gaseous Fe(C5Me5)2 by PBE0-D3(BJ) -> dipole moment 0.00 D, HOMO energy -5.28 eV, calculated HOMO-LUMO gap 5.02 eV, zero-point energy 1175.3 kJ/mol, standard entropy at 298 K 655 J/(mol K), harmonic wavenumber of the strongest infrared band 3038 cm-1
gaseous FeCp(NH2), name: amido(cyclopentadienyl)iron by ωB97M-V without VV10//ωB97X-D3(BJ) -> dipole moment 0.18 D
gaseous GeCl3(OAc), name: (acetato)trichlorogermane by ωB97M-V without VV10//ωB97X-D3(BJ) -> dipole moment 2.41 D
gaseous IrH(NH2)Cl(CO)2 by ωB97X-D3(BJ) -> dipole moment 3.78 D
gaseous AlH2(acac), acac: acetylacetonate by ωB97X-D3(BJ) -> dipole moment 5.37 D
gaseous SeMe2 by PBE0-D3(BJ) -> dipole moment 1.46 D, HOMO energy -6.00 eV, calculated HOMO-LUMO gap 5.81 eV, zero-point energy 195.4 kJ/mol, standard entropy at 298 K 299 J/(mol K), harmonic wavenumber of the strongest infrared band 3063 cm-1
gaseous SnMe3(OSiMe3), name: trimethyl(trimethylsiloxo)tin by ωB97M-V without VV10//ωB97X-D3(BJ) -> dipole moment 1.94 D
isolated neutral Rb–Pt atom pair, μ < 0 if Pt is δ−, lowest-energy electronic solution found by scalar-relativistic r2SCAN -> dipole moment (0.8 Å apart) -2.84 D, dipole moment (0.9 Å apart) -2.32 D, dipole moment (1 Å apart) -2.42 D, dipole moment (1.1 Å apart) -2.61 D, dipole moment (1.2 Å apart) -2.86 D, dipole moment (1.3 Å apart) -3.19 D
isolated neutral Y–Te atom pair, μ < 0 if Te is δ−, lowest-energy electronic solution found by scalar-relativistic r2SCAN -> dipole moment (0.35 Å apart) -2.27 D, dipole moment (0.4 Å apart) 0.09 D, dipole moment (0.45 Å apart) -0.57 D, dipole moment (0.5 Å apart) -3.45 D, dipole moment (0.6 Å apart) -3.83 D, dipole moment (0.7 Å apart) -3.49 D
gaseous FeI(CO)2, name: dicarbonyliodoiron by ωB97M-V without VV10//ωB97X-D3(BJ) -> dipole moment 4.46 D
gaseous GeCl3(OCH2CF3), name: trichloro(2,2,2-trifluoroethoxy)germane by ωB97M-V without VV10//ωB97X-D3(BJ) -> dipole moment 1.66 D
gaseous Ti(C14H18Si2)(NEt2)2 (C14H18Si2 has SMILES C[Si]1(C)c2ccc[c-]2[Si](C)(C)c2ccc[c-]21), from the crystal with space group P21/c, 4 formula units per primitive cell, hypothetical packing copied from the Zr analogue by rev-vdW-DF2 -> dipole moment 2.41 D, mean Ti-N bond length 1.932 Å, mean Ti-C bond length 2.764 Å
gaseous Si(OCH3)2(CH2CH2CH3)(OSi(OSiH3)3) by ωB97X-D3(BJ) -> dipole moment 2.85 D
an isolated pair of neutral Cl and Tl atoms, lowest electronic state found, positive if the Tl end is positive by scalar-relativistic r2SCAN -> dipole moment (0.3 Å apart) 3.91 D, dipole moment (0.35 Å apart) 1.22 D, dipole moment (0.4 Å apart) 4.31 D, dipole moment (0.45 Å apart) 3.22 D, dipole moment (0.5 Å apart) -0.20 D, dipole moment (0.6 Å apart) -3.15 D
gaseous BBr2SiBrCl2 by ωB97X-D3(BJ) -> dipole moment 0.96 D
gaseous Mo(C2Me2)(CO)5, C2Me2: 2-butyne by PBE0-D3(BJ) -> dipole moment 4.51 D, HOMO energy -6.19 eV, calculated HOMO-LUMO gap 4.56 eV, zero-point energy 335.4 kJ/mol, standard entropy at 298 K 567 J/(mol K), harmonic wavenumber of the strongest infrared band 2059 cm-1